Simulation summary

* TlNaSe₂S [Cm]: LDA (remark: doubtful: it includes the strain energy of another functional's geometry) mixing energy relative to NaTlS₃ and NaTlSe₃ in the Cm structure 32.34 meV per atom